Calculated properties

| Crystal | Case | Method | Remark | Transition-state Mo-F distance of the reacting pairs, shorter of the two [Å] | max of the two reacting Mo-F distances at the TS [Å] | Reacting molybdenum–molybdenum internuclear distance in the activated complex [Å] |
|---|---|---|---|---|---|---|
| bare Mo(110) slab | reaction MoF6 → MoF5* + F* at a full inhibitor layer of aniline (bound by aniline → C6H6N* + ½ H2; 2.6 per nm²), A = 1.54 nm² per cell | r²SCAN+rVV10 | the inhibitors move aside, over an unknown barrier | 2.11 | 2.27 | 4.07 |